Computed values

1. amorphous In-Ga-Zn-O (In:Ga:Zn = 1:2:1), O atom (bonded to 1 In and 2 Ga; 2.79 Å from the defect) at an O vacancy holding one H (charge +1; as H on metal; the missing O was bonded to 3 In and 1 Ga; nearest metals In at 1.9 Å, In at 2.5 Å, In at 2.6 Å, Ga at 2.7 Å and Zn at 3.0 Å): HSE06 on r2SCAN geometries (remark: such values missed their lab check; a learned potential made the glass; includes a lasting rearrangement of the glass) C_Q(¹⁷O) 5.76 MHz
2. Zr(NMe2)4 adsorbed on Si0.5Ge0.5(100)-(2×1), with one H on each dimer atom, molecular adsorption, coverage 0.82 nm⁻²: ωB97M-V//r2SCAN+rVV10 (remark: not checked against measurements; one random arrangement of the alloy) electronic adsorption energy ΔE_ads, exothermic negative -0.81 eV
3. cyclo[CH2CH2CH2CH2CH]* → cyclo[CH2CH2CH2CHCH]* + H* on Ru(10-11): r2SCAN+rVV10//rev-vdW-DF2 (remark: not checked against measurements) surface reaction energy ΔE, each adsorbate in its own cell -0.68 eV
4. interstitial hydrogen in amorphous gallium zinc oxide (Ga:Zn = 1:2), Δμ = 0 relative to ½H2, EF = CBM, sample 1 with 156 atoms: HISS (remark: a learned potential made the glass; not checked against measurements) formation energy E^f[X^q] of the lowest-energy site, q = +1 0.01 eV, E_form at the most stable site (q = -1, hydride only for q = -1) -0.32 eV, E_form at the most stable site (OH beside 2 trapped e⁻, q = -1) -0.12 eV